When HfCl4 adsorbed on a full inhibitor layer of trimethoxy(propyl)silane (bound by Si(nPr)(OMe)3 → SiC6H15O3* + ½ H2; 1.8 per nm²), less one molecule per cell, on bare Pt(111) surface (1.67 nm² supercell) is calculated with transition-state theory on rev-vdW-DF2//r2SCAN+rVV10 (remark: not checked against measurements; with estimated vibrations), the Arrhenius activation energy Ea,des for desorption of the intact molecule, T = 250 °C is 2.06 eV, the log10 of the molecular desorption rate constant in s⁻¹ at 150 °C is -7.4, the log10 of the molecular desorption rate constant in s⁻¹ at 250 °C is -2.7 and the log10 of the molecular desorption rate constant in s⁻¹ at 350 °C is 0.5.